Q: What does r2SCAN meta-GGA give for the Ru-containing symmetric tilt CSL boundary Σ13 (510)[001] in fcc-Cu (1.02 solute atoms/nm²) (remark: this method missed its lab check)?
A: The segregation energy at the most favorable segregation site, referenced to the lowest-energy bulk Cu site (negative means segregation is favorable) is -0.28 eV.